Relaxed structures from a DFT study of interstitial C near the interface of SiO2 on 4H-SiC(1-100)

They can include metastable forms and reference structures, such as a clean host or a free molecule. Learned potentials proposed many of the starting structures, and made any amorphous part.

A periodic cell (C81H4O69Si112, charge +1, net moment 1 μB), relaxed in r2SCAN:
266
Lattice="12.3112 0 0 0 10.0772 0 -0.1149 0.7693 25.09" pbc="T T T"
Si 7.69 5.186 0.214
C 7.793 7.088 0.222
C 1.535 7.201 0.227
C 4.643 7.258 0.196
H 3.07 10.05 0.181
Si 10.802 5.164 0.342
Si 1.554 5.32 0.3
Si 4.65 5.379 0.349
C 10.777 7.054 0.361
C 0.059 4.555 1.147
C 6.163 4.598 1.122
C 9.215 4.56 1.137
Si 6.22 7.815 1.089
Si 0.029 2.669 1.162
Si 6.151 2.706 1.171
Si 9.235 2.716 1.232
Si 3.074 2.791 1.152
C 3.101 4.687 1.167
Si 0.005 7.78 1.176
Si 3.079 7.803 1.152
Si 9.256 7.778 1.207
C 3.08 9.662 1.208
C 6.212 9.691 1.171
C 9.235 9.674 1.179
C 12.278 9.661 1.187
Si 4.633 0.223 2.039
C 1.571 2.111 2.038
C 4.596 2.123 2.015
Si 1.535 0.215 2.054
Si 7.715 0.212 2.103
Si 10.766 0.203 2.099
C 7.686 2.108 2.08
C 10.793 2.099 2.071
Si 0.02 5.222 2.943
Si 6.174 5.243 2.934
Si 9.231 5.233 2.93
C 0.012 7.121 2.934
C 6.189 7.141 2.873
C 3.089 7.156 2.923
Si 3.091 5.271 2.966
C 9.246 7.128 2.954
Si 1.552 2.724 3.832
Si 4.611 2.728 3.82
Si 7.698 2.723 3.848
Si 10.786 2.72 3.842
C 1.555 4.613 3.838
C 4.628 4.62 3.819
C 7.701 4.611 3.825
C 10.778 4.608 3.813
Si 1.545 7.765 3.834
Si 4.639 7.773 3.802
Si 7.708 7.758 3.831
Si 10.786 7.75 3.844
C 1.537 9.653 3.826
C 4.631 9.66 3.813
C 7.709 9.645 3.854
C 10.776 9.639 3.854
Si 0.005 0.2 4.733
Si 3.082 0.201 4.712
Si 6.162 0.204 4.722
Si 9.244 0.199 4.745
C 0.01 2.098 4.716
C 3.082 2.098 4.708
C 6.152 2.098 4.699
C 9.245 2.096 4.723
Si 1.54 5.243 5.626
Si 4.621 5.244 5.605
Si 7.7 5.243 5.61
Si 10.775 5.241 5.605
C 1.541 7.136 5.61
C 4.628 7.14 5.58
C 7.701 7.134 5.6
C 10.78 7.131 5.612
Si -0.003 2.721 6.497
Si 3.074 2.719 6.487
Si 6.157 2.719 6.476
Si 9.244 2.72 6.505
C -0.008 4.61 6.502
C 3.083 4.61 6.503
C 6.153 4.606 6.476
C 9.242 4.609 6.492
Si -0.001 7.757 6.513
Si 3.087 7.757 6.494
Si 6.164 7.76 6.487
Si 9.24 7.758 6.502
C 0 9.645 6.503
C 3.076 9.645 6.485
C 6.161 9.647 6.488
C 9.245 9.646 6.509
C 4.619 2.091 7.337
C 1.527 2.092 7.367
C 7.696 2.093 7.362
C 10.782 2.101 7.405
Si 1.536 10.275 7.387
Si 4.617 10.272 7.368
Si 7.701 10.276 7.383
Si 10.781 10.279 7.407
Si -0.023 5.238 8.294
Si 3.078 5.234 8.296
Si 6.148 5.236 8.251
Si 9.236 5.24 8.278
C -0.013 7.13 8.293
C 3.085 7.128 8.275
C 6.167 7.128 8.252
C 9.236 7.133 8.274
Si 1.512 2.708 9.143
Si 4.618 2.714 9.096
Si 7.689 2.717 9.137
C 7.682 4.604 9.109
C 4.618 9.625 9.132
C 7.702 9.643 9.15
Si 10.776 2.724 9.2
C 1.514 4.598 9.159
C 4.631 4.603 9.179
C 10.752 4.615 9.221
Si 4.643 7.741 9.155
Si 1.537 7.753 9.164
Si 7.699 7.758 9.16
Si 10.755 7.759 9.194
C 1.526 9.64 9.163
C 10.78 9.648 9.181
C 3.076 2.055 9.925
C 6.133 2.078 9.97
C 9.22 2.089 10.033
Si 3.082 10.235 10.025
Si 6.151 10.271 10.007
C 0.008 2.108 10.118
Si -0.001 10.281 10.093
Si 9.237 10.282 10.054
Si 1.502 5.242 10.931
Si 7.665 5.24 10.861
C 1.538 7.133 10.938
C 4.678 7.118 10.938
C 7.698 7.138 10.94
Si 4.664 5.225 10.999
Si 10.736 5.266 11.033
C 10.731 7.158 10.999
Si 3.054 2.705 11.626
Si 6.085 2.678 11.728
Si 9.228 2.69 11.811
C 3.049 4.592 11.761
C 9.137 4.567 11.794
Si 3.126 7.7 11.792
Si -0.01 7.774 11.814
Si 6.188 7.803 11.834
C 3.088 9.572 11.811
C 6.154 9.677 11.772
C 9.233 9.696 11.836
Si 0.001 2.761 11.94
C 6.223 4.552 11.87
C -0.029 4.657 11.937
Si 9.192 7.821 11.879
C -0.004 9.634 11.883
C 4.532 2.092 12.607
C 7.621 2.114 12.644
C 1.625 2.054 12.655
C 10.752 2.086 12.729
Si 1.577 10.228 12.7
Si 4.608 10.278 12.668
Si 7.665 10.326 12.684
Si 10.77 10.288 12.785
O 8.707 4.941 13.168
O 3.29 6.924 13.245
O -0.045 7.12 13.317
Si 7.163 4.442 13.541
Si 2.993 5.333 13.473
O 6.39 7.479 13.458
O 8.984 7.554 13.507
Si 0.087 5.522 13.621
H 10.684 2.47 13.757
O 7.321 2.828 13.898
O 2.13 2.524 13.957
Si 3.773 2.769 14.141
H 4.645 9.818 14.072
O 1.561 5.245 14.213
O 1.701 9.732 14.238
O 7.621 9.705 14.196
Si 7.661 8.074 14.332
O 10.789 9.774 14.338
O 4.005 4.397 14.35
O 11.344 5.13 14.78
O 6.639 5.095 14.888
O 4.186 2.057 15.507
O 2.753 7.744 15.741
Si 1.716 8.997 15.673
O 7.641 7.771 15.92
Si 11.154 9.376 15.866
O 0.2 8.483 15.953
Si 11.256 4.682 16.327
O 10.96 3.09 16.361
Si 6.042 5.156 16.385
O 5.031 6.422 16.413
O 9.924 8.676 16.622
O 11.517 0.612 16.709
Si 3.951 7.53 16.82
O 2.221 10.085 16.784
Si 4.125 2.821 16.934
O 5.382 3.808 16.99
O 2.834 3.787 17.078
O 0.36 4.928 17.115
O 10.028 5.408 17.071
O 4.581 9.028 17.104
Si 8.468 8.328 17.233
O 7.319 5.277 17.321
Si 11.564 2.02 17.412
Si 3.538 10.137 17.742
O 0.761 2.44 17.824
Si 1.423 3.919 17.827
O 7.69 9.606 17.924
O 4.109 1.564 17.964
Si 8.722 5.517 18.02
O 3.236 7.08 18.211
O 8.642 7.13 18.353
O 10.725 2.039 18.79
O 8.8 4.348 19.17
O 3.158 9.563 19.216
O 1.717 4.393 19.354
Si 7.895 10.188 19.453
Si 3.277 7.978 19.557
O 9.463 9.765 19.619
O 7.702 1.769 19.718
O 4.72 7.701 20.23
Si 8.393 3.211 20.288
Si 11.034 2.083 20.378
O 1.999 7.56 20.432
O 11.601 8.126 20.363
O 6.904 9.294 20.436
O 12.169 3.145 20.724
Si 10.575 9.352 20.711
Si 0.944 4.298 20.76
O 11.457 10.699 20.939
O 9.687 2.634 21.071
O 0.288 5.736 21.114
Si 0.54 7.342 21.071
Si 6.051 8.045 21.071
O 6.891 6.663 21.268
O 7.687 4.168 21.447
O 1.972 3.758 21.932
O 9.613 8.995 21.952
Si 7.783 5.636 22.165
O 9.219 6.425 22.35
O 0.624 7.918 22.572
O 5.499 8.342 22.564
O 4.035 4.896 22.861
Si 9.356 7.896 23.069
O 2.966 8.972 23.117
Si 2.452 4.201 23.366
C 4.69 5.597 23.611
Si 1.427 8.811 23.631
Si 4.499 8.974 23.632
O 7.338 5.453 23.745
O 0.806 10.331 23.673
O 4.99 10.536 23.751
O 7.675 0.931 23.865
O 10.534 0.899 23.887
O 1.614 5.47 23.863
O 7.99 8.251 23.917
H 10.732 5.514 24.02
O 10.646 8.138 24.031
Si 12.021 1.06 24.56
Si 6.207 1.152 24.567
Si 9.107 1.229 24.6
O 2.875 3.225 24.573
O -0.024 2.685 24.755
O 5.984 2.769 24.761
O 9.119 2.852 24.817

A periodic cell (C81H4O69Si112, charge +2), relaxed in r2SCAN:
266
Lattice="12.3112 0 0 0 10.0772 0 -0.1149 0.7693 25.09" pbc="T T T"
Si 4.56 5.246 0.209
C 1.527 7.169 0.233
C 4.651 7.163 0.155
H 3.058 10.024 0.172
Si 1.508 5.278 0.313
C 7.754 7.03 0.258
C 10.734 7.014 0.323
Si 7.673 5.128 0.357
Si 10.757 5.126 0.357
Si 3.052 2.761 1.132
C 6.089 4.549 1.101
Si 12.292 7.75 1.148
Si 3.074 7.751 1.146
Si 6.183 7.75 1.112
Si 0.008 2.635 1.157
Si 6.118 2.661 1.165
C 0.007 4.524 1.153
C 9.201 4.517 1.199
C 3.059 4.659 1.185
Si 9.236 7.744 1.21
C 3.072 9.616 1.192
C 6.191 9.632 1.165
C 9.218 9.636 1.181
C 12.26 9.624 1.182
Si 9.218 2.669 1.254
Si 1.522 0.18 2.046
Si 4.611 0.188 2.039
C 1.551 2.074 2.026
C 4.572 2.082 2.012
Si 7.692 0.172 2.106
Si 10.755 0.17 2.105
C 7.659 2.067 2.077
C 10.776 2.062 2.078
Si -0.012 5.191 2.949
Si 6.121 5.202 2.927
C 3.075 7.125 2.917
C 6.158 7.1 2.883
C 12.292 7.092 2.912
Si 3.064 5.236 2.961
Si 9.214 5.2 2.97
C 9.223 7.096 2.953
Si 1.531 2.696 3.823
Si 4.588 2.696 3.816
Si 7.672 2.693 3.848
Si 10.767 2.691 3.849
C 1.527 4.587 3.836
C 4.595 4.586 3.823
C 7.664 4.582 3.823
C 10.759 4.579 3.834
Si 1.523 7.738 3.819
Si 4.614 7.743 3.808
Si 7.682 7.726 3.833
Si 10.767 7.724 3.841
C 1.518 9.624 3.817
C 4.613 9.629 3.809
C 7.687 9.612 3.851
C 10.757 9.61 3.853
Si -0.011 0.176 4.729
Si 3.063 0.175 4.707
Si 6.142 0.178 4.719
Si 9.224 0.173 4.742
C -0.007 2.072 4.715
C 3.059 2.071 4.703
C 6.13 2.071 4.698
C 9.222 2.07 4.722
Si 1.518 5.22 5.623
Si 4.599 5.219 5.605
Si 7.674 5.218 5.61
Si 10.758 5.218 5.616
C 1.522 7.114 5.598
C 4.609 7.116 5.582
C 7.683 7.11 5.599
C 10.762 7.109 5.608
Si -0.019 2.702 6.495
Si 3.055 2.7 6.482
Si 6.139 2.699 6.473
Si 9.225 2.701 6.504
C -0.025 4.59 6.506
C 3.062 4.59 6.501
C 6.133 4.586 6.477
C 9.221 4.59 6.492
Si -0.017 7.738 6.506
Si 3.068 7.737 6.488
Si 6.146 7.74 6.485
Si 9.223 7.739 6.499
C -0.016 9.625 6.497
C 3.06 9.625 6.479
C 6.146 9.626 6.483
C 9.226 9.626 6.504
C 4.602 2.074 7.333
C 1.511 2.076 7.364
C 7.678 2.077 7.361
C 10.765 2.085 7.402
Si 1.52 10.259 7.377
Si 4.604 10.256 7.358
Si 7.685 10.26 7.378
Si 10.763 10.263 7.398
Si 6.134 5.223 8.249
Si -0.036 5.225 8.293
Si 3.064 5.222 8.292
Si 9.221 5.227 8.277
C -0.025 7.118 8.289
C 3.071 7.116 8.272
C 6.155 7.114 8.25
C 9.223 7.119 8.272
Si 1.5 2.699 9.136
Si 4.606 2.705 9.09
Si 7.676 2.708 9.133
C 7.668 4.595 9.11
Si 4.632 7.732 9.147
C 4.611 9.616 9.12
C 7.691 9.633 9.148
Si 10.764 2.715 9.196
C 1.501 4.588 9.158
C 4.619 4.594 9.176
C 10.74 4.606 9.22
Si 1.524 7.744 9.157
Si 7.687 7.749 9.157
Si 10.743 7.749 9.186
C 1.514 9.63 9.151
C 10.764 9.638 9.171
C 3.065 2.05 9.92
C 6.122 2.073 9.97
C 9.208 2.083 10.032
Si 3.075 10.23 10
Si 6.14 10.266 10.001
Si 9.226 10.277 10.048
C -0.002 2.1 10.114
Si -0.016 10.274 10.071
Si 1.494 5.239 10.925
Si 7.657 5.239 10.858
C 1.529 7.129 10.936
C 4.673 7.115 10.935
C 7.691 7.137 10.942
Si 4.658 5.223 10.991
Si 10.728 5.261 11.028
C 10.723 7.152 10.995
Si 3.048 2.704 11.618
Si 6.08 2.684 11.723
Si 9.219 2.693 11.806
C 3.043 4.592 11.755
C 9.131 4.569 11.791
Si 3.119 7.703 11.778
Si -0.02 7.768 11.808
Si 6.181 7.804 11.832
C 3.09 9.574 11.775
C 6.147 9.678 11.771
C 9.227 9.698 11.837
Si -0.002 2.758 11.936
C 6.215 4.558 11.875
C -0.035 4.653 11.936
Si 9.189 7.821 11.872
C -0.018 9.631 11.854
C 4.529 2.095 12.598
C 7.613 2.126 12.648
Si 1.571 10.222 12.633
C 1.626 2.048 12.656
C 10.746 2.091 12.722
Si 4.596 10.282 12.651
Si 7.658 10.338 12.677
Si 10.772 10.297 12.769
O 8.706 4.949 13.167
O 3.283 6.939 13.243
O -0.061 7.114 13.317
Si 7.162 4.458 13.541
Si 2.996 5.344 13.456
O 6.391 7.491 13.466
O 8.991 7.564 13.51
Si 0.092 5.516 13.614
H 10.676 2.473 13.75
O 7.312 2.844 13.905
O 2.145 2.49 13.97
Si 3.785 2.784 14.126
O 1.686 9.613 14.123
H 4.611 9.823 14.058
O 1.57 5.248 14.208
O 7.622 9.724 14.195
O 4.015 4.416 14.334
Si 7.669 8.095 14.315
O 10.836 9.813 14.34
O 11.39 5.105 14.81
O 6.673 5.137 14.904
O 4.247 2.132 15.513
Si 1.754 9.006 15.591
O 2.802 7.769 15.782
O 7.674 7.825 15.923
Si 11.216 9.448 15.863
O 0.249 8.539 15.988
Si 11.34 4.758 16.379
Si 6.133 5.211 16.414
O 5.121 6.489 16.529
O 2.285 10.238 16.52
O 10.983 3.186 16.555
O 9.984 8.749 16.624
O 11.556 0.691 16.72
Si 4.197 2.922 16.919
Si 3.997 7.583 16.861
O 5.493 3.854 17.03
O 2.965 3.962 17.074
O 10.142 5.581 17.085
O 0.45 5.014 17.158
Si 8.524 8.414 17.19
O 4.559 9.108 17.183
O 7.434 5.307 17.342
Si 11.737 2.076 17.451
Si 3.465 10.274 17.612
O 0.966 2.497 17.693
Si 1.547 4.008 17.821
O 7.783 9.735 17.883
O 4.102 1.653 17.95
Si 8.831 5.655 18.01
O 3.263 7.138 18.264
O 8.653 7.255 18.36
O 11.11 2.066 18.944
O 2.769 9.727 18.997
O 8.977 4.557 19.236
Si 8.096 10.406 19.325
O 1.833 4.391 19.372
Si 3.045 8.207 19.442
O 8.012 1.956 19.578
O 9.57 9.841 19.618
O 4.583 8.355 20.086
Si 8.73 3.303 20.231
O 1.928 7.684 20.432
O 6.921 9.756 20.396
Si 11.382 2.118 20.535
O 11.531 8.089 20.466
Si 10.584 9.377 20.796
Si 1.254 4.333 20.875
O 5.149 5.618 20.919
O 0.315 3.017 21.015
Si 5.712 8.946 20.966
O 10.019 2.83 21.069
O 0.38 5.7 21.106
Si 0.509 7.316 21.125
O 11.51 10.676 21.102
O 7.854 4.013 21.477
C 6.06 5.688 21.563
O 2.508 4.167 21.931
O 9.476 9.024 21.927
O 8.867 6.534 22.13
Si 7.868 5.317 22.396
O 5.546 8.384 22.43
O 0.611 7.879 22.619
Si 9.178 7.927 23.044
O 2.985 8.921 23.085
Si 2.784 4.497 23.499
Si 1.44 8.777 23.657
Si 4.493 8.907 23.666
O 0.815 10.294 23.68
O 5.038 10.456 23.694
O 4.165 5.397 23.756
O 10.526 0.842 23.887
O 7.685 0.88 23.858
O 7.481 5.232 23.912
O 1.51 5.426 23.892
O 7.819 8.158 23.913
H 10.608 5.471 24.024
O 10.492 8.043 23.972
Si 12.019 1.029 24.565
Si 6.216 1.096 24.579
Si 9.111 1.194 24.616
O 2.897 3.248 24.561
O -0.068 2.648 24.754
O 5.984 2.703 24.753
O 9.113 2.818 24.822

A periodic cell (C81H4O69Si112, charge +4), relaxed in r2SCAN:
266
Lattice="12.3112 0 0 0 10.0772 0 -0.1149 0.7693 25.09" pbc="T T T"
C 4.602 7.152 0.09
C 1.547 7.128 0.202
H 3.07 9.99 0.166
Si 1.489 5.227 0.312
Si 10.83 5.11 0.372
C 10.902 7 0.373
Si 7.665 5.031 0.61
Si 6.071 7.684 1.046
Si 3.05 2.744 1.087
C 6.06 4.469 1.13
Si 3.081 7.708 1.103
Si 9.461 7.838 1.133
C 6.239 9.562 1.125
Si 0.033 2.622 1.169
Si 6.121 2.597 1.176
C 0.013 4.503 1.236
C 9.252 4.497 1.21
C 3.081 4.628 1.15
Si 0.097 7.733 1.201
C 3.08 9.576 1.184
C 12.293 9.606 1.191
C 9.25 9.653 1.154
Si 9.231 2.622 1.26
Si 4.619 0.135 2.013
Si 1.553 0.166 2.043
C 4.573 2.028 1.997
C 1.57 2.053 2.038
Si 7.707 0.13 2.088
Si 10.8 0.168 2.103
C 7.674 2.028 2.086
C 10.788 2.05 2.085
C 6.166 7.056 2.832
C 9.214 7.089 2.838
Si 3.076 5.204 2.915
Si 6.109 5.158 2.938
C 3.084 7.096 2.902
Si 0.011 5.174 2.98
Si 9.235 5.19 2.989
C 0.023 7.075 2.953
Si 1.551 2.678 3.816
Si 4.592 2.659 3.797
Si 7.686 2.665 3.848
C 1.55 4.566 3.85
C 4.594 4.551 3.823
C 7.679 4.565 3.823
Si 1.559 7.719 3.831
Si 4.614 7.715 3.78
Si 7.683 7.711 3.781
Si 10.796 7.722 3.814
C 1.54 9.605 3.823
C 4.632 9.599 3.799
C 7.703 9.587 3.838
C 10.771 9.598 3.849
Si 10.778 2.675 3.853
C 10.766 4.569 3.853
Si 0.011 0.161 4.724
Si 3.082 0.155 4.7
Si 6.154 0.156 4.705
Si 9.236 0.156 4.733
C 3.075 2.047 4.707
C 6.141 2.05 4.695
C 0.005 2.057 4.716
C 9.233 2.052 4.727
Si 1.539 5.205 5.619
Si 4.604 5.2 5.595
Si 7.683 5.205 5.605
Si 10.764 5.206 5.62
C 1.543 7.098 5.613
C 4.624 7.095 5.568
C 7.696 7.095 5.563
C 10.76 7.096 5.587
Si -0.003 2.688 6.486
Si 3.069 2.684 6.474
Si 6.146 2.686 6.464
Si 9.235 2.687 6.498
C -0.016 4.577 6.508
C 3.075 4.574 6.509
C 6.143 4.573 6.476
C 9.228 4.577 6.499
Si -0.006 7.727 6.492
Si 3.086 7.724 6.486
Si 6.158 7.728 6.463
Si 9.227 7.73 6.478
C -0.002 9.611 6.497
C 3.079 9.611 6.483
C 6.16 9.614 6.478
C 9.238 9.614 6.501
C 4.614 2.064 7.338
C 1.524 2.062 7.364
C 7.689 2.068 7.36
C 10.777 2.069 7.4
Si 1.536 10.245 7.376
Si 4.617 10.247 7.358
Si 10.777 10.246 7.391
Si 7.696 10.252 7.369
Si 6.138 5.222 8.24
C 6.168 7.111 8.24
Si -0.019 5.219 8.281
Si 3.074 5.217 8.287
Si 9.225 5.225 8.267
C -0.02 7.106 8.283
C 3.087 7.108 8.275
C 9.228 7.112 8.26
Si 1.514 2.691 9.126
Si 4.608 2.707 9.083
Si 7.681 2.708 9.119
C 7.675 4.592 9.117
Si 4.644 7.733 9.147
Si 7.695 7.749 9.148
C 4.625 9.615 9.13
C 7.703 9.636 9.147
Si 10.794 2.702 9.172
C 1.506 4.578 9.161
C 4.628 4.594 9.182
C 10.741 4.588 9.223
Si 1.535 7.737 9.153
Si 10.748 7.736 9.177
C 1.529 9.622 9.157
C 10.781 9.624 9.173
C 3.074 2.046 9.931
C 6.134 2.078 9.967
C 9.22 2.075 10.027
Si 3.084 10.227 10.02
Si 6.153 10.271 10.002
Si 9.249 10.256 10.043
C 0.008 2.087 10.117
Si 0.004 10.257 10.083
Si 7.64 5.258 10.846
Si 1.502 5.24 10.921
C 1.535 7.125 10.932
C 4.684 7.132 10.94
C 7.695 7.144 10.939
Si 4.642 5.244 10.991
Si 10.768 5.247 11.007
C 10.72 7.13 10.994
Si 3.054 2.72 11.621
Si 6.054 2.711 11.695
Si 9.299 2.668 11.761
C 3.043 4.601 11.76
C 9.078 4.556 11.842
Si 3.12 7.709 11.791
Si -0.008 7.756 11.818
Si 6.193 7.816 11.85
C 3.099 9.581 11.803
C 6.165 9.709 11.779
C 9.252 9.69 11.833
Si 0.018 2.756 11.92
C -0.037 4.639 11.943
C 6.212 4.573 11.882
Si 9.192 7.809 11.889
C 0 9.618 11.87
C 4.534 2.11 12.609
C 1.641 2.047 12.675
C 7.584 2.144 12.675
C 10.752 2.068 12.733
Si 1.578 10.215 12.699
Si 4.608 10.293 12.681
Si 7.707 10.315 12.688
Si 10.8 10.266 12.8
O 8.728 4.894 13.176
O 3.286 6.943 13.242
O -0.054 7.11 13.316
Si 7.12 4.514 13.546
Si 2.989 5.357 13.477
O 6.404 7.498 13.472
O 8.974 7.536 13.513
Si 0.079 5.516 13.643
H 10.68 2.469 13.755
O 7.446 2.862 13.846
O 2.138 2.51 13.96
H 4.649 9.842 14.086
Si 3.779 2.8 14.159
O 1.56 5.239 14.207
O 1.699 9.714 14.213
O 7.655 9.729 14.193
O 4.021 4.427 14.323
O 10.826 9.807 14.35
Si 7.671 8.097 14.365
O 11.332 5.109 14.774
O 6.657 5.101 14.919
O 4.259 2.132 15.513
O 2.773 7.8 15.75
Si 1.74 9.052 15.688
Si 11.181 9.474 15.91
O 7.638 7.873 15.954
O 0.219 8.577 16.003
Si 11.26 4.773 16.366
Si 6.071 5.24 16.439
O 5.064 6.502 16.397
O 10.893 3.203 16.488
O 9.927 8.782 16.61
O 11.493 0.733 16.725
O 2.269 10.203 16.705
Si 3.979 7.604 16.83
Si 4.157 2.907 16.95
O 2.86 3.867 17.029
O 5.419 3.889 17.027
O 10.064 5.612 17.039
O 0.391 5.016 17.091
O 4.6 9.108 17.101
Si 8.476 8.496 17.249
O 7.371 5.389 17.33
Si 11.577 2.121 17.48
Si 3.551 10.233 17.713
O 0.798 2.527 17.785
Si 1.458 4.006 17.811
O 7.759 9.825 17.905
O 4.14 1.647 17.963
Si 8.774 5.706 18.012
O 3.273 7.146 18.215
O 8.646 7.305 18.36
O 10.825 2.135 18.907
O 8.911 4.584 19.192
O 3.084 9.668 19.155
O 1.765 4.462 19.328
Si 7.907 10.455 19.43
Si 3.231 8.097 19.526
O 7.799 2.038 19.704
O 9.413 9.916 19.735
O 4.682 7.919 20.221
Si 8.482 3.462 20.302
O 1.933 7.681 20.354
O 11.535 8.255 20.432
O 6.786 9.675 20.358
Si 11.115 2.251 20.498
Si 1.072 4.409 20.784
Si 10.545 9.502 20.794
O 0.046 3.178 20.869
O 7.101 7.075 20.879
Si 6.053 8.339 20.927
O 0.254 5.805 20.998
Si 0.504 7.403 21.022
O 11.401 0.763 21.091
O 9.77 2.92 21.122
O 7.707 4.484 21.417
O 2.218 4.1 21.91
Si 7.771 6.032 21.906
O 9.603 9.101 22.078
O 9.261 6.528 22.411
O 5.63 8.442 22.505
O 0.645 7.876 22.551
Si 9.601 7.932 23.128
O 2.976 8.941 23.051
Si 2.466 4.422 23.459
C 6.851 6.517 23.573
Si 1.449 8.762 23.602
Si 4.502 8.945 23.556
O 3.629 5.521 23.685
O 5.809 5.834 23.709
O 0.825 10.283 23.681
O 4.966 10.512 23.741
O 7.698 0.833 23.848
O 10.543 0.858 23.899
O 1.147 5.231 23.977
H 10.673 5.458 24.056
O 10.894 8.127 24.065
Si 6.213 1.079 24.53
O 2.814 3.204 24.538
O 8.466 8.15 24.451
Si 12.046 1.016 24.556
Si 9.116 1.218 24.566
C 7.312 7.362 24.713
O -0.069 2.633 24.782
O 6.037 2.688 24.763
O 9.09 2.834 24.815
Si 4.437 5.995 25.056
